First-principles data

Li2VSiO5 [P4/nmm], metal: Li by r2SCAN+U => reduction limit against Li 2.25 V, capacity for Li of the first step of reduction 93 mAh/g, oxidation limit against Li 2.90 V, capacity for Li of the first step of oxidation 103 mAh/g
Ti3NH4 [R-3m], metal: Li by r2SCAN => reduction limit against Li 0.46 V, capacity for Li of the first step of reduction 166 mAh/g
Zn$_{3}$Si$_{2}$S$_{7}$ [P1], metal: Li by r2SCAN => reduction limit against Li 2.01 V, capacity for Li of the first step of reduction 150 mAh/g
CuAl$_{2}$O$_{4}$ [I4$_{1}$/amd] by r2SCAN => reduction limit against Li 3.27 V, capacity for Li of the first step of reduction 52 mAh/g